Calculated properties

CdIn2GeSb4 (space group I-42m) was studied in PBEsol, where its theoretical band-gap energy equals 0.0 eV.